First-principles data

According to r2SCAN+rVV10, Cs₂HfCl₂F₄ (C2/m) has an electron mass (along [10−1]) of 2.0 m_e, an electron mass (along b) of 6.0 m_e and an electron mass (at 23° from the normal to the ab plane) of 8.2 m_e.
At the r²SCAN level, zirconium germanide (ZrGe₃) (Cmcm) shows an elastic constant (C44) of 71.3 GPa, an elastic constant (C55) of 91.1 GPa and an elastic constant (C66) of 71.4 GPa.